formula  symmetry  system  functional  remark  electron effective mass m* [m_e]
In₃GaSe₃S  -  sheet  MS2  -  0.23
RbCdBr₃  P6₃mc  -  DFT-PBEsol  -  0.30
ordered W₀.₇₅Mo₀.₂₅S₂  Imm2  -2% biaxial strain parallel to (010)  GFN1-xTB (tight binding)  doubtful  1.09
CsPt2Se3  R-3m  +2% biaxial strain in the (10-10) plane, other dimensions held  DFT (LDA)  doubtful  0.36
rhombohedral BiFeO₃  R3c  -2.25% biaxial strain parallel to (0001)  SCAN  doubtful  3.41
ordered Ge₀.₅Si₂.₅N₄  Pm  -1.2% biaxial strain parallel to (001)  DFT-PBE  -  0.47
ordered MgI₀.₅Br₁.₅  -  sheet  DFT-r2SCAN  -  0.33
Ga₅InN₆  P2/m  at the lattice parameters of Sc₅InN₆  DFT-r2SCAN  -  0.22
KLiNb₂O₆  C2  -  rSCAN  doubtful  2.89
GaAlNP  Cm  (010) in-plane biaxial strain of -3%, no out-of-plane cell relaxation  DFT-PBEsol  -  0.20
ordered W₀.₅Mo₀.₅S₂  Pm  +0.75% biaxial strain parallel to (001)  GFN1-xTB (tight binding)  doubtful  0.73
Cu₂ScAlO₄  C2/m  -  DFT-PBE  -  0.64
phenacite-type Ge₃N₄  -  +2% biaxial strain parallel to (0001)  BLYP  -  0.19
cubic CsPbCl3  Pm-3m  -  optB88-vdW  -  0.27
Sc₂InGaO₆  R3  (0001) in-plane biaxial strain of -2.25%, no out-of-plane cell relaxation  GLLB-SC  -  0.51
Ga3P2As  Cc  -2% biaxial strain in the (001) plane  GLLB-SC  doubtful  0.26